Computed values

We ran r2SCAN on Si incorporated on the Al sublattice (Si$_{\mathrm{Al}}$) in AlCuSTe (space group I2$_1$2$_1$2$_1$) (1 in 8) and found that its lattice constant a is 5.710 Å, its lattice parameter b is 5.702 Å, its lattice parameter c is 11.12 Å, its mean distance between the dopant and its 4 nearest neighbours is 2.492 Å and its per-atom volume change ΔV/V$_0$ is 0.161 %.

When the (10-10) surface of cesium dibromoiodide (space group R-3m) (11.1 Å film) is calculated with PBEsol, the ionization potential (IP) is 5.8 eV.

We ran PBEsol on the (001) surface of Ge$_5$Si (space group P2$_1$) (11.8 Å film, hydrogen-capped) and found that its electron affinity (EA) is 3.9 eV.

When Fe$_2$GeMn (space group F-43m) is calculated with PBEsol, the E$_f$ is -0.1 eV/atom.

When the (0001) surface of CuPt$_2$ (space group R-3m) (13.2 Å film) is calculated with PBEsol, the surface energy per unit area is 1.2 J/m2.

When Mo2SSe3 (space group Pmn21) is calculated with rVV10, the E$_f$ is -0.7 eV/atom.

When K incorporated on the Ba sublattice (K$_{\mathrm{Ba}}$) (12-fold site) in Ba$_8$IrSr$_6$ (space group R-3) (1 in 16) is calculated with PET-OMat-S (machine-learned potential), the ΔE$_{sub}$ is 0.2 eV.

We ran r2SCAN on a neutral Sn vacancy in TaNbSn4 (space group I4/mcm) (24-atom cell) and found that its density of states N(E) averaged over approximately E$_F$ ± 0.4 eV is 0.540 states/eV per atom.

We ran HSE06 on a sheet of SnGeO3 (space group P21/c) (2 layers) and found that its electron effective mass is 0.64 mₑ.

We ran LDA on I$_4$TiZr (space group Cm) (remark: doubtful: it includes the strain energy of another functional's geometry) and found that its E$_f$ is -1.2 eV/atom.

When In$_2$N$_2$Sr (space group P6$_3$/mmc) is calculated with PBEsol, the calculated smallest direct gap is 0.307 eV.

We ran r2SCAN on the (101) surface of Fe$_2$Ge$_2$Th (space group I4/mmm) (3.8 Å film) and found that its workfunction is 4.5 eV.

We ran r2SCAN on a neutral Co-site vacancy (V$_{\mathrm{Co}}$) (12-fold site) in B$_2$Co$_9$Si$_4$ (space group I-42m) (30-atom cell, from the pure elements) and found that its ΔE$_f$ is 1.5 eV.

When strontium telluride (space group P6$_3$/mmc) is calculated with r2SCAN, the elastic stiffness coefficient c$_{44}$ is 24.63 GPa, the ν$_{VRH}$ is 0.247, the longitudinal acoustic velocity (polycrystalline average) is 3.662 km/s, the transverse elastic wave velocity in the polycrystal is 2.123 km/s and the Debye temperature derived from elastic moduli is 208.2 K.

We ran LDA on the (100) surface of MnPt5 (space group Cmmm) (7.7 Å film) and found that its net magnetization is 0.7 μB/atom.

When the (001) surface of Ca2RhF8 (space group C2/m) (8.5 Å film) is calculated with r2SCAN, the surface energy per unit area is 0.5 J/m2.